LaAuBiSb (space group P4/nmm) | r2SCAN meta-GGA | shear modulus 28 GPa | Young modulus 73 GPa
rhombohedral PO₂ (space group R3, rhombohedral) | r²SCAN+D4 | net magnetic moment μ 0.00 μ_B/atom
KNaO (space group P4/nmm) | r2SCAN meta-GGA | electronic part of the relative permittivity at the r²SCAN level 2.91
cubic Ti₃AuN (space group Pm-3m, cubic) | r2SCAN meta-GGA | cell volume per atom 13.9 Å³/atom